Simulation summary

## Ca3TaO6 (R-3), neutral O interstitial, 40-atom cell
DFT-r2SCAN results
density of states within about 0.4 eV of the Fermi energy: 0.561 states/eV per atom

## Hf2Zr5TaON7 (P1), dopant pair: middle
DFT-PBEsol results
density of states within about 0.4 eV of the Fermi energy: 0.310 states/eV per atom

## Cr2NiB2 (P4/mbm)
r2SCAN+rVV10 results
density of states within about 0.4 eV of the Fermi energy: 0.675 states/eV per atom

## La2AgAu3Sn4 (P-4m2)
optPBE-vdW results
density of states within about 0.4 eV of the Fermi energy: 0.405 states/eV per atom

## TiMo2NbSe8 (Pmm2)
optB88-vdW results
density of states within about 0.4 eV of the Fermi energy: 0.608 states/eV per atom

## Zr2TiN2 (C2/m), neutral N vacancy defect (Vac(N)) (next to 2 Ti and 4 Zr), simulation box of 30 atoms
HISS results
density of states within about 0.4 eV of the Fermi energy: 0.311 states/eV per atom

## BaTa5O8 (P4/m), neutral O vacancy (site 2 of 2), 28-atom cell
DFT-r2SCAN results
density of states within about 0.4 eV of the Fermi energy: 0.162 states/eV per atom

## La5As4S (Fmmm)
DFT-HSE06 results
density of states within about 0.4 eV of the Fermi energy: 0.196 states/eV per atom

## B2 PdCu (Pm-3m)
AM05 results
density of states within about 0.4 eV of the Fermi energy: 1.171 states/eV per atom

## Nb5Se4 (I4/m), Pt substituting for Nb (12-fold site), 20% Pt
DFT-PBEsol results
density of states within about 0.4 eV of the Fermi energy: 0.555 states/eV per atom

## Ti2CuAlPt (Amm2)
DFT-PBEsol results
density of states within about 0.4 eV of the Fermi energy: 0.967 states/eV per atom

## Ru2CoNi2Al5 (P4/mmm), Fe substituting for Ru, 1 in 8
r2SCAN+rVV10 results
density of states within about 0.4 eV of the Fermi energy: 0.397 states/eV per atom
spin polarization near EF: -1.89 %
total magnetic moment per cell: 5.074 μ_B
highest spin moment of any atom: 2.686 μ_B